## Y36Mo5TeO72 (space group P-1, No. 2)
r2SCAN results
energy of formation: -3.5 eV/atom